an isolated pair of neutral Sc and Zn atoms, lowest electronic state found, relative to the separate atoms / scalar-relativistic ωB97M-V (remark: not checked against measurements) / interatomic potential at 0.5 Å: 1134.2 eV / interatomic potential at 0.6 Å: 597.1 eV / interatomic potential at 0.7 Å: 341.2 eV / interatomic potential at 0.8 Å: 209.4 eV / interatomic potential at 0.9 Å: 134.2 eV / interatomic potential at 1 Å: 87.48 eV
neutral V atom interacting with a neutral Br atom in vacuum, lowest-energy state found, with respect to the isolated atoms / scalar-relativistic MP2 (remark: not checked against measurements) / interatomic potential at 0.4 Å: 2665.8 eV / interatomic potential at 0.45 Å: 1862.1 eV / interatomic potential at 0.5 Å: 1342.7 eV / interatomic potential at 0.6 Å: 761.5 eV / interatomic potential at 0.7 Å: 466.3 eV / interatomic potential at 0.8 Å: 292.3 eV
an isolated pair of neutral As and Se atoms, lowest electronic state found, relative to the separate atoms / scalar-relativistic ωB97M-V (remark: not checked against measurements) / interatomic potential at 0.6 Å: 1014.9 eV / interatomic potential at 0.7 Å: 568.5 eV / interatomic potential at 0.8 Å: 326.4 eV / interatomic potential at 0.9 Å: 197.7 eV / interatomic potential at 1 Å: 124.8 eV / interatomic potential at 1.1 Å: 80.32 eV
an isolated pair of neutral S and Ru atoms, lowest electronic state found, relative to the separate atoms / scalar-relativistic ωB97M-V (remark: not checked against measurements) / interatomic potential at 0.25 Å: 7637.5 eV / interatomic potential at 0.3 Å: 5038.3 eV / interatomic potential at 0.35 Å: 3509.8 eV / interatomic potential at 0.4 Å: 2467.8 eV / interatomic potential at 0.45 Å: 1759.1 eV / interatomic potential at 0.5 Å: 1289.2 eV
neutral Ar atom interacting with a neutral Ca atom in vacuum, lowest-energy state found, with respect to the isolated atoms / scalar-relativistic LDA (remark: not checked against measurements) / interatomic potential at 1.1 Å: 63.33 eV / interatomic potential at 1.2 Å: 45.21 eV / interatomic potential at 1.3 Å: 32.00 eV / interatomic potential at 1.4 Å: 22.70 eV / interatomic potential at 1.5 Å: 16.01 eV / interatomic potential at 1.6 Å: 11.17 eV
neutral H atom interacting with a neutral Rh atom in vacuum, lowest-energy state found, with respect to the isolated atoms / scalar-relativistic LDA (remark: not checked against measurements) / interatomic potential at 0.25 Å: 590.5 eV / interatomic potential at 0.3 Å: 405.7 eV / interatomic potential at 0.35 Å: 285.8 eV / interatomic potential at 0.4 Å: 203.5 eV / interatomic potential at 0.45 Å: 145.9 eV / interatomic potential at 0.5 Å: 105.5 eV
neutral Zr atom interacting with a neutral Ag atom in vacuum, lowest-energy state found, with respect to the isolated atoms / scalar-relativistic r2SCAN (remark: not checked against measurements) / interatomic potential at 0.7 Å: 929.5 eV / interatomic potential at 0.8 Å: 551.1 eV / interatomic potential at 0.9 Å: 329.0 eV / interatomic potential at 1 Å: 201.8 eV
neutral N atom interacting with a neutral Zr atom in vacuum, lowest-energy state found, with respect to the isolated atoms / scalar-relativistic LDA (remark: not checked against measurements) / interatomic potential at 0.15 Å: 9273.3 eV / interatomic potential at 0.2 Å: 5425.2 eV / interatomic potential at 0.25 Å: 3488.1 eV / interatomic potential at 0.3 Å: 2305.2 eV / interatomic potential at 0.35 Å: 1570.1 eV / interatomic potential at 0.4 Å: 1103.0 eV
an isolated pair of neutral Co and Pd atoms, lowest electronic state found, relative to the separate atoms / scalar-relativistic r2SCAN (remark: not checked against measurements) / interatomic potential at 0.3 Å: 7941.4 eV / interatomic potential at 0.35 Å: 5334.7 eV / interatomic potential at 0.4 Å: 3701.6 eV / interatomic potential at 0.45 Å: 2651.0 eV / interatomic potential at 0.5 Å: 1948.5 eV / interatomic potential at 0.6 Å: 1028.5 eV
an isolated pair of neutral Se and Rb atoms, lowest electronic state found, relative to the separate atoms / scalar-relativistic PBE0 (remark: not checked against measurements) / interatomic potential at 0.7 Å: 629.9 eV / interatomic potential at 0.8 Å: 383.4 eV / interatomic potential at 0.9 Å: 247.3 eV / interatomic potential at 1 Å: 164.8 eV / interatomic potential at 1.1 Å: 111.1 eV / interatomic potential at 1.2 Å: 74.76 eV
neutral Zn atom interacting with a neutral Se atom in vacuum, lowest-energy state found, with respect to the isolated atoms / scalar-relativistic CCSD(T) (remark: not checked against measurements) / interatomic potential at 0.8 Å: 298.9 eV / interatomic potential at 0.9 Å: 172.0 eV / interatomic potential at 1 Å: 102.8 eV / interatomic potential at 1.1 Å: 63.39 eV / interatomic potential at 1.2 Å: 39.70 eV / interatomic potential at 1.3 Å: 24.86 eV
an isolated pair of neutral Ne and Ti atoms, lowest electronic state found, relative to the separate atoms / scalar-relativistic CCSD(T) (remark: not checked against measurements) / interatomic potential at 0.9 Å: 69.48 eV / interatomic potential at 1 Å: 46.89 eV / interatomic potential at 1.1 Å: 31.19 eV / interatomic potential at 1.2 Å: 20.37 eV / interatomic potential at 1.3 Å: 13.18 eV / interatomic potential at 1.4 Å: 8.548 eV